{"formula": "cubic diamond (C)", "case": "N_C–H_i, charge +1, C3v symmetry, local vibrational mode: the only one, mainly a stretch of N-H", "xc": "DFT-r2SCAN", "remark": "rough, as the stretch pulls hard on its neighbours", "harmonic frequency [cm^-1]": 2599, "wavenumber ν̃ in the harmonic approximation for ²H on the defect's H site [cm^-1]": 1866}
{"formula": "amorphous InGaZnO4", "case": "In atom (neighbours O at 2.05, 2.06, 2.07 and 2.13 Å; nearest metal Ga at 3.17 Å; 2.19 Å from the defect) at an O vacancy (charge +2; the missing O was bonded to 3 In; nearest metals In at 2.1 Å, In at 2.2 Å, In at 2.4 Å, Ga at 3.2 Å and In at 3.3 Å)", "xc": "HSE06 ΔSCF on r2SCAN geometries", "remark": "not checked against measurements; a learned potential made the glass; without the cell's charged background, about 0.2 eV higher per unit of positive charge", "In 3d core-level shift (CLS) from the mean In binding energy in the pristine film [eV]": 0.72}
{"formula": "Ga dangling bond (backed by three N) with added SH near the interface of Al2SiO5 on GaN(0001)", "case": "0.8 Å into the GaN from its (0001) gallium-face interface with Al2SiO5 (interface 1)", "xc": "DFT-HSE06", "remark": "one site in one model; its depth differs with its charge; this method missed its lab check", "A_iso(33S) of the atom with the highest spin population, q = +1 [MHz]": 63.5}
{"formula": "ClF3 on fluorinated bixbyite Y2O3(111) (3.1 bridging F/nm²)", "case": "molecular adsorption, coverage 0.52 nm⁻²", "xc": "HSE06-D3//r2SCAN+rVV10", "remark": "not checked against measurements; at best metastable, as a reacted form is lower in r2SCAN+rVV10", "E_slab+ads − E_slab − E_ads,free [eV]": -1.82}
{"formula": "diffusion of the pair of substitutional Al and a vacancy on Ta sites along the (10-11) twin boundary in WC-type TaN", "xc": "DFT-r2SCAN", "remark": "not checked against measurements; not relaxed in its magnetic state", "excess migration barrier over bulk for the easiest direction [eV]": -0.65, "migration barrier in the easiest direction minus the bulk's, plus the segregation energy [eV]": -2.47}
{"formula": "InGaZnO4 (R3m) containing 1.4×10²¹ cm⁻³ of Br_O defects (2.78% of O sites)", "case": "Ga and Zn separated into different layers, periodic neutral dopants, 1Ga+3Zn neighbor site, undoped r2SCAN lattice parameters, site sym. m, w/o SOC", "xc": "HSE06 on r2SCAN geometries", "remark": "not checked against measurements", "Fermi level relative to the conduction band minimum in the rigid-band model of the undoped host with the same number of electrons [eV]": 1.329, "D(EF) for rigid bands of the pure host at matched electron density [per eV per cm³]": 2e+21}
{"formula": "reaction TiCpCl3(g) + 4 SiH2Cl2(g) → TiSi2(s) + CpH(g) + 2 SiCl2(g) + 7 HCl(g)", "xc": "ωB97M(2) with measured sublimation enthalpies and rev-vdW-DF2's formation energy of the solid", "remark": "the same calculation in ωB97M-V missed its lab check", "reaction enthalpy ΔH at T = 298 K [eV]": 8.62}
{"formula": "isolated Sb adatom on the bare TaC(100) surface", "xc": "r2SCAN+rVV10", "remark": "this method missed its lab check on barriers", "lowest hopping diffusion barrier [eV]": 0.974}
{"formula": "reaction Mo((CH3)3CN)(N(CH3)2)* → Mo(N(CH3)2)* + (CH3)3CN* on Mo/Si-terminated tetragonal MoSi2(110)", "xc": "harmonic transition-state theory on r2SCAN+rVV10//rev-vdW-DF2", "remark": "the same calculation in rev-vdW-DF2 missed its lab check on barriers; no saddle, and the path may rise further", "log10 of the forward rate constant in s⁻¹ at 200 °C": 3.6, "log10 of the forward rate constant in s⁻¹ at 300 °C": 5.2, "log10 of the forward rate constant in s⁻¹ at 400 °C": 6.3, "log10 of the reverse rate constant in s⁻¹ at 300 °C, per site at unit coverages": 7.0}
{"formula": "Ni2Al3", "sg": "P-3m1", "case": "Mg_Ni center", "xc": "optB86b-vdW on r2SCAN geometries", "remark": "not checked against measurements", "Mg impurity formation energy, referenced to bulk Mg and bulk Ni [eV]": 2.59}
{"formula": "amorphous SiO2 with 2.1 OSiMe3 and 2.1 OH per nm²", "case": "etch step (*O)3Si(OSi(CH3)3) + HF(g) + H2O(g) → (*O)2SiF(OSi(CH3)3) + *OH + H2O(g) (HF breaking the Si-O back bond, with H2O as the proton's relay), at the Si that starts bonded to O at 1.59, O at 1.61, O at 1.65 and O at 1.65 Å, whose 1.61 Å bond breaks, 1.45 nm² cell", "xc": "HSE06-D3(BJ)//r2SCAN+rVV10", "remark": "one patch of a glass that a learned potential made; one site of one small amorphous model", "computed initial thin-slab band gap including surface states [eV]": 6.50, "highest occupied orbital energy of the initial slab on the absolute vacuum scale [eV]": -7.68, "energy of the lowest unoccupied state of the initial slab, referenced to vacuum [eV]": -1.18, "computed thin-slab band gap including surface states after the reaction step and removal of any gaseous product [eV]": 6.63, "vacuum-referenced energy of the slab's highest occupied state after reaction and desorption of any volatile product [eV]": -7.72, "E_LUMO of the reacted slab (E_vac = 0, any gas product removed) [eV]": -1.10}
{"formula": "AlP (F-43m) with Se replacing 1.56% of the P atoms (3.8×10²⁰ cm⁻³)", "case": "neutral dopants in a periodic supercell, undoped r2SCAN lattice parameters", "xc": "DFT-r2SCAN", "remark": "not checked against measurements", "average relative lattice constant change expected on relaxing the supercell [%]": 0.021, "Δa/a per unit doping concentration [Å³]": 0.55, "computed bandgap shift caused solely by the dopants' lattice strain [eV]": 0.001}
{"formula": "α-Al2O3", "sg": "R-3c", "case": "Mg_Al–Cu_i, most favourable atomic arrangement for each defect charge", "xc": "DFT-HSE06", "remark": "not checked against measurements", "Ω_rel at q = 0 [Å³]": 13.5, "dE_f/dε for biaxial strain in the (001) plane, tension positive, q = 0 [meV/%]": -228, "strain derivative of the defect formation energy under uniaxial tension along [100], charge state 0 [meV/%]": -80}
{"formula": "Al(acac)I2 adsorbed on Al-terminated NiAl(100)", "case": "acac: acetylacetonate", "xc": "RPBE//rev-vdW-DF2", "remark": "the same calculation in rev-vdW-DF2 missed its lab check on binding energies", "harmonic Gibbs free energy of adsorption at 10 Pa and 200 °C [eV]": -0.21, "harmonic Gibbs free energy of adsorption at 10 Pa and 300 °C [eV]": 0.11, "harmonic Gibbs free energy of adsorption at 10 Pa and 400 °C [eV]": 0.42}
{"formula": "the aqueous equilibrium [Co(H2O)6]²⁺ + C4H5NO4²⁻ ⇌ [Co(C4H5NO4)(H2O)3] + 3 H2O", "case": "ligand, in any protonation state: L-aspartate", "xc": "ωB97M-V/SMD//B3LYP-D4 with no outer waters", "remark": "this method missed its lab check; the method's mean absolute error on like measurements is 9.3 log units", "lg K for complex formation at 25 °C": 20.2, "standard Gibbs free energy change for the reaction at 25 °C [kJ mol⁻¹]": -115.4}
{"formula": "oxygen vacancy near the interface of a HfO2/SiO2 bilayer on (001)-oriented Si0.75Ge0.25 strained to the lattice parameter of Si", "case": "1.2 Å into the amorphous SiO2 from interface 1, the upper (001) face of Si0.75Ge0.25 against SiO2, total charge 0, reaction: Si-Si + H2O → Si-OH + H-Si", "xc": "HISS", "remark": "one path at one site in one model; may include a change elsewhere in the stack; not checked against measurements", "Ea,fwd [eV]": 0.48, "backward barrier [eV]": 2.98, "reaction energy, ΔE [eV]": -2.51}
{"formula": "amorphous In-Ga-Zn oxide (In:Ga:Zn = 1:2:1)", "case": "In atom (with a share of the trapped electrons; neighbours O at 2.25, 2.26, 2.29 and 2.61 Å; nearest metal Ga at 2.73 Å; 2.8 Å from the defect) at interstitial H (charge -1; as a hydroxyl; nearest metals Ga at 2.5 Å, Ga at 2.5 Å, Ga at 2.8 Å, In at 2.8 Å and In at 3.0 Å)", "xc": "LAK ΔSCF on r2SCAN geometries", "remark": "not checked against measurements; a learned potential made the glass; it may ionize in a larger cell; metals trap two of the electrons, and in HSE06 such forms are almost never as stable as charge +1; includes a lasting rearrangement of the glass; without the cell's charged background, about 0.2 eV higher per unit of positive charge", "In 3d core-level shift (CLS) from the mean In binding energy in the pristine film [eV]": -0.34}
{"formula": "(111)-oriented TiN with one NH on every N site of the next growth layer", "case": "surface Ti atom (bonded to 3 N, and to O of the adsorbate; 0.7 Å above the adsorbate-free surface's top heavy atom) beside adsorbed atomic O, θ = 1.08 nm⁻²", "xc": "RPBE ΔSCF on r2SCAN+rVV10 geometries", "remark": "its lab check passed, but had no case like this; an idealized termination; its calibration, in a metal, may not carry over; a bond of the surface opens", "EB(Ti 2p3/2) (EF = 0, calibrated to one experimental line) [eV]": 455.06}
{"formula": "4H-SiC", "case": "Ru_Si center, 4H polytype, charge +1, spin 1/2, on the hexagonal site of Si, about C1 symmetry, nucleus: Si with 4 C at 1.87 to 1.91 Å, 3.11 Å from the atom with the most spin", "xc": "r2SCAN on HSE06 geometries", "remark": "sensitive to the k-mesh", "spin density integrated over the atom's Voronoi cell [electrons]": 0.012}
{"formula": "first intermediate (IM1) of the aqueous Zr(OH)3-OZr(OH)3 + HF reaction (Zr–O cleavage, ZrO2 cluster model)", "case": "no further explicit waters, etchant at 1 mol/L, a path on which the metal first binds the new group; at this point: with the bond whole and a new group other than water on the metal", "xc": "ωB97M-V/SMD//B3LYP-D4", "Zr(central)–O(leaving) Wiberg index": 0.85, "intrinsic atomic orbital (IAO) charge on the Zr center [e]": 1.82, "partial charge on the leaving oxygen from intrinsic atomic orbital analysis [e]": -0.84, "Wiberg bond order of the new Zr–F bond": 0.67}
{"formula": "(100) HfF4 with one additional HfF4 unit", "case": "ligand transfer F* + Hacac → acac* + HF, which hands acac to the added Hf atom (originally bonded to 6 F), 1.52 nm² surface cell", "xc": "RPBE//r2SCAN+rVV10", "remark": "r2SCAN+rVV10 missed its lab check on barriers; a higher saddle may lie on the way; a lower path may exist", "activation barrier from an intermediate [eV]": 0.89, "apparent activation barrier relative to the separated reactants [eV]": 0.81, "reverse barrier from an intermediate [eV]": 1.41}
{"formula": "O vacancy with added H and F near the interface of SiO2 on Si0.75Ge0.25(001) strained to Si", "case": "z = 0.3 Å into Si0.75Ge0.25, with z = 0 at interface 1", "xc": "DFT-HSE06", "remark": "one site in one model; one charge is only metastable; this method missed its lab check", "Et − Ev (+2/0), Si0.75Ge0.25 [eV]": -0.68, "Et − Ev (+1/0), Si0.75Ge0.25 [eV]": -1.87}
{"formula": "α-GaN", "case": "Fe_Ga–N_i, most favourable atomic arrangement for each defect charge", "xc": "DD-r2SCAN", "remark": "not checked against measurements", "(+1/0) defect level above the top of the valence band [eV]": 1.87, "∂(ε(+1/0) − E_VBM)/∂P [meV/GPa]": -10, "d[EC − ε(+1/0)]/dP [meV/GPa]": 47}
{"formula": "single interstitial Ru atom in a-ZrSiO4", "case": "charge q = +2, EF − E_VBM = Eg/2, mean of the per-cell minimum-energy sites", "xc": "HSE06 on r2SCAN geometries", "remark": "not checked against measurements; a learned potential made the glass", "solution energy with a gas-phase Ru atom as reference [eV]": -3.48}